First-principles data

| Crystal | Symmetry | Theory | Remark | Energy of mixing from Nb3C and Ti3C in the Pmmn structure [meV/atom] |
|---|---|---|---|---|
| monoclinic Ti5NbC2 | Pm | MS0 | doubtful: it includes the strain energy of another functional's geometry | 2.357 |